stibnite (antimony(III) sulfide), -0.75% [001] uniaxial strain
functional: HSE06+D3(BJ)
calculated lowest direct band-gap energy E$_{dir}$: 1.970 eV
measured: unstrained Sb2S3 (Pnma): smallest direct gap 1.72 eV (single crystal, direct, optical absorption)

ScIn$_3$O$_6$ [R$\bar{3}$], sheared by +5.4% between the [11$\bar{2}$0] and [0001] axes
functional: MN12-SX
calculated lowest direct band-gap energy E$_{dir}$: 2.918 eV